Simulation summary

We ran r2SCAN+rVV10 on Au_W defect in a free-standing 2H-WSe$_{2}$ monolayer (remark: a lower bound, as the guest's own compounds aren't counted; not checked against measurements) and found that its formation energy when neutral (W-rich, with Au from fcc Au) is 5.45 eV and its formation energy when neutral (Se-rich, with Au from fcc Au) is 3.83 eV.

We ran GGA-PBEsol on tetragonal Y:HfO$_{2}$ (space group P42/nmc) with 12.5% Y on the cation sublattice, 3.12% compensating vacancies on the O sublattice and sequential dopant filling of adjacent cation layers perpendicular to the polar phase's c axis (stress-free, Hf28Y4O62 cell) (remark: not checked against measurements; the tetragonal cell is distorted, and is tetragonal only on average) and found that its shortest edge of the pseudocubic cell is 5.100 Å, its middle edge of the pseudocubic cell is 5.109 Å and its longest edge of the pseudocubic cell is 5.133 Å.

When the Cu(110) surface carrying 1.4 adsorbed bromine atoms per nm², with no termination before adsorption (0.72 nm² cell) is calculated with r2SCAN+rVV10 (remark: from a provisional projection), the mean Br-Cu ICOHP (added Br bonded to 2 Cu) is -1.70 eV and the mean Br-Cu bond order ICOBI (added Br bonded to 2 Cu) is 0.26.

We ran DD-r2SCAN on Re on the Si site in beta-Si$_{3}$N$_{4}$ (net spin 2 μB at charge +1 and 1 μB at charge 0) (remark: such values missed their lab check) and found that its emission width at 0 K (electron capture at charge +1) is 0.48 eV and its emission width at 0 K (hole capture at charge 0) is 0.49 eV.

When gaseous SbBr2 (name: antimony dibromide) is calculated with ωB97M-V//ωB97X-D3(BJ) (remark: not checked against measurements; a ground state's spin is unsure), the adiabatic electron affinity is 1.96 eV and the anion vertical detachment energy is 3.60 eV.

We ran r2SCAN ΔSCF on r2SCAN+rVV10 geometries on a Si atom (in H3O3Si; bonded to 2 H and O, and to O of the surface) of the adsorbed product of the step O-SiH3* + O3 → O-SiH2(OOOH)* (earlier: SiH3(NiPr2) binds at O-H and loses NiPr2 as HNiPr2) on α-cristobalite SiO$_{2}$(101) surface with 4.9 single silanol groups per nm² (coverage 0.61 per nm²) (remark: its lab check passed, but had no case like this; the product may have lower forms) and found that its core-level Si 2p3/2 binding energy (from the vacuum level of the adsorbate-free surface, calibrated to one measured line) is 107.82 eV, its core-level Si 2p3/2 binding-energy shift (relative to the substrate's own line) is -0.82 eV, its initial-state part of the Si 2p3/2 shift (relative to the substrate's own line) is -0.85 eV and its final-state (screening) part of the Si 2p3/2 shift (relative to the substrate's own line) is 0.03 eV.

When wurtzite ZnO doped with 66.7% Mg on the cation sites ((0001) film at 0% biaxial strain, one quasi-random Mg32Zn16O48 cell, uniform polarization reversal through the layered hexagonal structure) is calculated with LDA (remark: not checked against measurements), the switching barrier is 135.3 meV per formula unit and the energy of the reversed state relative to the start, with the dopants left in place is -0.3 meV per formula unit.

When the reaction O-H* + Hf(MeCp)2Me2 → O-Hf(MeCp)2Me* + CH4 (Hf(MeCp)2Me2 = dimethylbis(methylcyclopentadienyl)hafnium) on amorphous Ta$_{2}$O$_{5}$ with 4.7×10¹⁴ OH/cm² (1.27 nm² cell, gas at 10 Pa) is calculated with transition-state theory on r2SCAN+rVV10 (remark: this method missed its lab check on sticking probabilities; one patch of a glass that a learned potential made; the saddle covers only part of the step; the slab has a lower form), the Arrhenius activation energy of the reaction from the adsorbed state (250 °C) is 0.29 eV, the log10 of the prefactor of the reaction from the adsorbed state in s⁻¹ (250 °C) is 12.1, the log10 of the rate constant of the reaction from the adsorbed state in s⁻¹ (250 °C) is 9.3, the log10 of the reverse rate constant in s⁻¹ (250 °C) is -9.9 and the log10 of the reaction probability per collision (250 °C) is 0.0.

We ran HSE06 on r2SCAN+rVV10 geometries on a suspended 6-cation-layer-thick TiO$_{2}$ membrane cut parallel to the (112) plane of anatase (I41/amd) (with 4 H2O taken up on each face per 29 Å² cell) (remark: the same calculation in r2SCAN+rVV10 missed its lab check) and found that its surface energy (mean of both faces, relative to the crystal and free H2O at 0 K) is -0.7 J/m² and its energy change from the bare film (per H2O taken up, negative if favorable) is -0.708 eV.

We ran one-shot HSE06 on r2SCAN+rVV10 orbitals and geometries on an m-Hf$_{0.5}$Zr$_{0.5}$O$_{2}$ (111) slab in vacuum (P21/c, 10 cation layers) (Hf and Zr in alternate planes, bare) (remark: not checked against measurements) and found that its surface energy (mean of both faces) is 1.3 J/m² and its energy relative to the bulk monoclinic (P21/c) phase is 197.6 meV per cation.

When gaseous VCl3I (name: trichloroiodovanadium) is calculated with PBE0-D3(BJ)//ωB97X-D3(BJ) (remark: not checked against measurements), the adiabatic ionization energy is 8.96 eV and the adiabatic electron affinity is 4.00 eV.

When an H atom (of a hydroxyl; nearest O at 0.968 and 2.37 Å; its O has In at 2.14 Å (which has 6 O), In at 2.17 Å (6 O)) at interstitial H (charge -1; as a hydroxyl; nearest metals In at 2.7 Å, In at 2.8 Å, In at 2.9 Å, Ga at 2.9 Å and Zn at 3.1 Å) in amorphous 3:1:1 indium-gallium-zinc oxide is calculated with HSE06 on r2SCAN geometries (remark: such values missed their lab check, which had only other elements; a learned potential made the glass; it may ionize in a larger cell; metals trap two of the electrons, and in HSE06 such forms are almost never as stable as charge +1; includes a lasting rearrangement of the glass), the quadrupole coupling C_Q of ²H is 0.295 MHz and the field-gradient asymmetry η is 0.04.

We ran PBE0-D3(BJ)//ωB97X-D3(BJ) on cleavage of the HfCl$_{2}$–NH$_{3}$ bond in gas-phase HfCl$_{2}$(NH$_{3}$) (remark: not checked against measurements) and found that its bond dissociation energy at 0 K is 0.88 eV.

We ran r²SCAN on the Σ43 (335)[1-10] symmetric tilt grain boundary in bcc W and found that its shortest W-W distance is 2.48 Å.

We ran PBE0-D3(BJ)//ωB97X-D3(BJ) on the gas-phase dissociative ionization e⁻ + Mo(NtBu)F → MoF⁺ + NtBu + 2 e⁻ (remark: not checked against measurements) and found that its thermochemical threshold energy at 0 K is 12.72 eV.

We ran ωB97M-V//ωB97X-D3(BJ) on the gas-phase dissociative electron attachment e⁻ + GaCl2(OSiMe3) → GaCl2⁻ + OSiMe3 (remark: not checked against measurements) and found that its thermochemical threshold energy at 0 K is 1.29 eV.

We ran r2SCAN+rVV10 on Ca-substituted Ruddlesden-Popper Sr$_{3}$Ti$_{2}$O$_{7}$ (4 Ca on Sr sites per 2 f.u.) (lowest arrangement found, stress-free, space group Cmc21, the ideal Ruddlesden-Popper cell's axes a ≤ b) (remark: not checked against measurements) and found that its lattice constant a is 3.874 Å, its lattice constant b is 3.874 Å, its lattice constant c is 19.361 Å, its volume per formula unit is 145.26 Å³, its mean bond angle at the anions that join octahedra is 168.1 degrees and its largest deviation of a cell angle from 90° is 0.6 degrees.

We ran r2SCAN-D4//ωB97X-D3(BJ) on the gas-phase dissociative electron attachment e⁻ + ZnMe(StBu) → Zn(StBu) + CH3⁻ (remark: not checked against measurements) and found that its thermochemical threshold energy at 0 K is 3.03 eV.

We ran HSE06 on an O vacancy holding one H (charge 0; as H on metal; the missing O was bonded to 3 In and 1 Zn; nearest metals In at 2.0 Å, In at 2.1 Å, Zn at 2.4 Å, Zn at 3.2 Å and Zn at 3.2 Å) in amorphous 2:1:3 indium-gallium-zinc oxide (remark: not checked against measurements; a learned potential made the glass; it may ionize in a larger cell) and found that its energy relative to the mean of the two neighbouring charge states (positive if this form is never stable) is 0.54 eV.

We ran RPBE on r2SCAN geometries on interstitial Si in NbN (space group P-6m2) (remark: not checked against measurements) and found that its solution energy (against bulk Si) is 7.98 eV.

We ran HSE06 on wurtzite Ga0.75Sc0.25N with Gd on 4.17% of the cation sites (stress-free, one quasi-random Ga34Sc12Gd2N48 cell, single domain) (remark: not checked against measurements) and found that its elastic constant C11 is 290 GPa, its elastic constant C12 is 137 GPa, its elastic constant C13 is 118 GPa, its elastic constant C33 is 251 GPa and its elastic constant C44 is 80 GPa.

We ran PBEsol ΔSCF on r2SCAN geometries on a substitutional Tc impurity in diamond cubic Si (space group Fd-3m) (charge -1, atom: Si with 1 Tc at 2.33 Å and 3 Si at 2.36 Å, 2.3 Å from the defect) (remark: such values missed their lab check; one k-point can split like atoms by about 0.3 eV; the frozen core may make Si's shifts 10 to 20% too large) and found that its core-level Si 2p binding-energy shift (relative to the perfect crystal) is -0.77 eV.

We ran RPBE//rev-vdW-DF2 on CH$_{3}$CH$_{2}$CH$_{2}$CH* on Ru(0001) (remark: the same calculation in rev-vdW-DF2 missed its lab check) and found that its formation energy (against CH4(g) and H2(g)) is 3.40 eV.

We ran PBE0-D3(BJ)/SMD//B3LYP-D4 on OH⁻ attack on Ge(SiH$_{3}$)$_{3}$–H (molecular model of SiGe) in water with rupture of the Ge–H bond (3 further explicit waters, etchant at 1 mol/L, direct path with no adduct) (remark: this method missed its lab check) and found that its Gibbs energy of the reactant complex relative to the separated reactants (25 °C) is 34.3 kJ/mol, its Gibbs energy of the transition state relative to the separated reactants (2 Ge-O bonds form, Ge-H breaks and H transfer, 25 °C) is 119.3 kJ/mol and its Gibbs energy of the product complex relative to the separated reactants (25 °C) is 34.0 kJ/mol.